DFT results

compound	case	method	remark	migration energy of the Pd–vacancy pair on Cu sites along [-101] [eV]	migration energy of the Pd–vacancy pair on Cu sites along [1-21] [eV]
Pd diffusion along the coincidence interface of Cu(111) with Ti-terminated TiN(111)	matched at 4:3 surface cells, rotated by 30°, TiN strained by -2.4% and -2.4%	RPBE	the same calculation in r2SCAN missed its lab check; an idealized interface	0.53	0.53